First-principles data

At the RPBE level, Sc at the Σ5 (310)[001] symmetric tilt grain boundary in fcc Cu (one solute atom per 0.81 nm²) (remark: only its sign in r2SCAN was checked against measurements) shows a Rice-Wang embrittlement energy per solute atom, signed negative for embrittlers and positive for cohesion enhancers, solute not redistributed after cleavage of 0.92 eV.
At the PBEsol level, Re at the Σ9 (221)[1-10] symmetric tilt grain boundary in bcc Mo (one solute atom per 0.89 nm²) (remark: only its sign in r2SCAN was checked against measurements) shows a Rice-Wang embrittlement energy per solute atom, signed negative for embrittlers and positive for cohesion enhancers, solute at its lowest-energy site on either fracture surface of 0.31 eV.